Compound; Case; Functional; Remark; Result
Ru (0001), bare; "reaction [C2H3O2]* + MoO2Cl2 → Cl* + [C2H3O2]MoO2Cl* at a full inhibitor layer of acetic acid (bound by AcOH → C2H3O2* + ½ H2; 7.6 per nm²), 1.57 nm² cell, gas at 10 Pa"; transition-state theory on optB88-vdW//r2SCAN+rVV10; "not checked against measurements; a lower path may exist; an unconfirmed saddle; the adsorbed precursor is ionized, so this holds only at about one per cell; with estimated vibrations"; log10 of the rate constant of the reaction from the adsorbed state in s⁻¹ (400 °C) -0.9
amorphous HfO₂ film surface with an areal OH density of 6.7/nm²; "reaction Hf(NMe2)4 → HfC8H24N4(H)* (in which the surface's O-H bond parts, with what it took from the surface in brackets; Hf(NMe2)4 = tetrakis(dimethylamido)hafnium) at a full inhibitor layer of trimethoxy(propyl)silane (bound by Si(nPr)(OMe)3 + H* → SiC5H13O2* + CH4O; 2.5 per nm²), less one molecule per cell,, 1.19 nm² cell, gas at 10 Pa"; transition-state theory on ωB97M-V//r2SCAN+rVV10; "not checked against measurements; one patch of a glass that a learned potential made; with estimated vibrations"; log10 of the rate constant of the reaction from the adsorbed state in s⁻¹ (250 °C) 6.1
amorphous SiO₂ film surface with an areal OH density of 4.1/nm²; "reaction Ru(tmm)(CO)3 → Ru(tmm)(CO)2* + CO (Ru(tmm)(CO)3 = tricarbonyl(trimethylenemethane)ruthenium) at a full inhibitor layer of pivalic acid (bound by tBuCOOH + OH* → C5H9O2* + H2O; 2.8 per nm²), less one molecule per cell,, 1.45 nm² cell, gas at 10 Pa"; transition-state theory on HSE06-D3(BJ)//r2SCAN+rVV10; "not checked against measurements; one patch of a glass that a learned potential made; the slab has a lower form; with estimated vibrations"; log10 of the rate constant of the reaction from the adsorbed state in s⁻¹ (250 °C) -6.3
amorphous TiO₂ film surface with an areal OH density of 4.1/nm²; "reaction O-[C5H13O2Si]* + MoO2Cl2 → O-MoOCl2(O[C5H13O2Si])* at a full inhibitor layer of trimethoxy(propyl)silane (bound by Si(nPr)(OMe)3 + H* → SiC5H13O2* + CH4O; 2.0 per nm²), less one molecule per cell,, 1.46 nm² cell, gas at 10 Pa"; transition-state theory on ωB97M-V//r2SCAN+rVV10; "not checked against measurements; from a constrained structure, not a true saddle; one patch of a glass that a learned potential made; with estimated vibrations"; log10 of the rate constant of the reaction from the adsorbed state in s⁻¹ (400 °C) 4.7
bare TiN(100); "reaction C2H5O* + H2 → EtOH + H* at a full inhibitor layer of ethanol (bound by EtOH → C2H5O* + ½ H2; 6.7 per nm²), 1.78 nm² cell, gas at 10 Pa"; transition-state theory on optB88-vdW//r2SCAN+rVV10; "r2SCAN+rVV10 missed its lab check on layers' densities and losses; with estimated vibrations"; log10 of the rate constant of the reaction from the adsorbed state in s⁻¹ (250 °C) 8.0
a-Si₃N₄ with an areal density of 4.3 per nm² for NH₂ and 4.3 per nm² for NH; "reaction N-H* + HfCp(NMe2)3 → N-Hf(C5H5)(NMe2)2* + HNMe2 (HfCp(NMe2)3 = (cyclopentadienyl)tris(dimethylamido)hafnium) at a full inhibitor layer of butylamine (bound by BuNH2 → C4H11N*; 1.7 per nm²), 1.16 nm² cell, gas at 10 Pa"; transition-state theory on optB88-vdW//r2SCAN+rVV10; "not checked against measurements; an unconfirmed saddle; its edge-sharing tetrahedra may be unusually reactive; one patch of a glass that a learned potential made; the slab has a lower form; with estimated vibrations"; log10 of the rate constant of the reaction from the adsorbed state in s⁻¹ (250 °C) -0.3
Mo (110), bare; "reaction ZnEt2 → ZnEt* + Et* (ZnEt2 = diethylzinc) at a full inhibitor layer of (dimethylamino)trimethylsilane (bound by SiMe3(NMe2) → SiC5H14N* + ½ H2; 2.0 per nm²), 1.54 nm² cell, gas at 10 Pa"; transition-state theory on optB88-vdW//r2SCAN+rVV10; "not checked against measurements; a lower path may exist; from a constrained structure, not a true saddle; the inhibitors move aside, over an unknown barrier; the top may be a constrained point on the way into the layer; with estimated vibrations"; log10 of the rate constant of the reaction from the adsorbed state in s⁻¹ (250 °C) 4.1
clean C54-TiSi₂(001); reaction RuCpEt(CO)2 → Ru(C5H5)Et(CO)* + CO* (RuCpEt(CO)2 = dicarbonyl(cyclopentadienyl)(ethyl)ruthenium), 1.57 nm² cell, gas at 10 Pa; transition-state theory on optB88-vdW//r2SCAN+rVV10; "r2SCAN+rVV10 missed its lab check on sticking probabilities; a higher saddle may lie on the way; includes a rearrangement of the surface; other bonds change too; the adsorbed molecule has a nearly broken bond; the slab has a lower form"; log10 of the rate constant of the reaction from the adsorbed state in s⁻¹ (250 °C) 11.6
W (110), bare; "reaction [CH2O]* + HfCp(NMe2)3 → NMe2* + [CH2O]Hf(C5H5)(NMe2)2* (HfCp(NMe2)3 = (cyclopentadienyl)tris(dimethylamido)hafnium) at a full inhibitor layer of trimethoxy(propyl)silane (bound by Si(nPr)(OMe)3 → SiC5H13O2* + CH2O* + ½ H2; 2.0 per nm²), 1.48 nm² cell, gas at 10 Pa"; transition-state theory on rev-vdW-DF2//r2SCAN+rVV10; "not checked against measurements; from a constrained structure, not a true saddle; with estimated vibrations"; log10 of the rate constant of the reaction from the adsorbed state in s⁻¹ (250 °C) -20.6
Cu₂O(100) with 5.6 bridging OH/nm² (model of native copper oxide); "reaction Ru(EtCp)(NC4H4) → C11H12NRu* + H* (by C-H scission; Ru(EtCp)(NC4H4) = (ethylcyclopentadienyl)(pyrrolyl)ruthenium), 1.43 nm² cell, gas at 10 Pa"; transition-state theory on HSE06-D3(BJ)//r2SCAN+rVV10; "r2SCAN+rVV10 missed its lab check on sticking probabilities; with estimated vibrations"; log10 of the rate constant of the reaction from the adsorbed state in s⁻¹ (250 °C) -3.1
Cu (111), bare; "reaction HfCp(NMe2)3 → C11H22HfN3* + H* (by C-H scission; HfCp(NMe2)3 = (cyclopentadienyl)tris(dimethylamido)hafnium) at a full inhibitor layer of butylamine (bound by BuNH2 → C4H10N* + ½ H2; 6.1 per nm²), 1.48 nm² cell, gas at 10 Pa"; transition-state theory on optB88-vdW//r2SCAN+rVV10; "not checked against measurements; a surface atom is drawn up, over an unknown barrier; from a constrained structure, not a true saddle; with estimated vibrations"; log10 of the rate constant of the reaction from the adsorbed state in s⁻¹ (250 °C) -25.2
amorphous Al2O3 with 7.2 OH per nm²; "reaction O-[C3H9Si]* + Mo(NtBu)2(NMe2)2 → O-Mo(NtBu)2(NMe2)* + [C3H9Si]NMe2 (Mo(NtBu)2(NMe2)2 = bis(tert-butylimido)bis(dimethylamido)molybdenum) at a full inhibitor layer of (dimethylamino)trimethylsilane (bound by SiMe3(NMe2) + H* → SiC3H9* + C2H7N; 2.7 per nm²), less one molecule per cell,, 1.11 nm² cell, gas at 10 Pa"; transition-state theory on rev-vdW-DF2//r2SCAN+rVV10; "not checked against measurements; crowded by its periodic images; one patch of a glass that a learned potential made; the slab has a lower form; with estimated vibrations"; log10 of the rate constant of the reaction from the adsorbed state in s⁻¹ (250 °C) -6.5
amorphous Ta₂O₅ film surface with an areal OH density of 4.7/nm²; "reaction Ru(tmm)(CO)3 → Ru(tmm)(CO)2* + CO (Ru(tmm)(CO)3 = tricarbonyl(trimethylenemethane)ruthenium) at a full inhibitor layer of aniline (bound by aniline + OH* → C6H6N* + H2O; 3.9 per nm²), 1.27 nm² cell, gas at 10 Pa"; transition-state theory on rev-vdW-DF2//r2SCAN+rVV10; "not checked against measurements; from a constrained structure, not a true saddle; one patch of a glass that a learned potential made; the slab has a lower form; with estimated vibrations"; log10 of the rate constant of the reaction from the adsorbed state in s⁻¹ (250 °C) -28.1
Pt (111), bare; reaction Mo(cht)(CO)3 → Mo(cht)(CO)2* + CO* (Mo(cht)(CO)3 = tricarbonyl(cycloheptatriene)molybdenum), 1.07 nm² cell, gas at 10 Pa; transition-state theory on rev-vdW-DF2//r2SCAN+rVV10; "this method missed its lab check on sticking probabilities; a lower, reacted state exists; crowded by its periodic images; its electronic state is in doubt; the adsorbed molecule has a nearly broken bond"; log10 of the rate constant of the reaction from the adsorbed state in s⁻¹ (250 °C) 7.9
disordered RuO2 layer on Ru(0001), with 3.8 OH per nm² (a model of ruthenium's native oxide); "reaction O-H* + Ru(tmm)(CO)3 → O-Ru(CO)3(tmm·H)* (Ru(tmm)(CO)3 = tricarbonyl(trimethylenemethane)ruthenium) at a full inhibitor layer of acetic acid (bound by AcOH + OH* → C2H3O2* + H2O; 3.8 per nm²), less one molecule per cell,, 1.57 nm² cell, gas at 10 Pa"; transition-state theory on optB88-vdW//r2SCAN+rVV10; "not checked against measurements; its electronic state is in doubt; one patch of a glass that a learned potential made; other bonds change too; the reference layer relaxed to a lower form; with estimated vibrations"; log10 of the rate constant of the reaction from the adsorbed state in s⁻¹ (250 °C) 1.0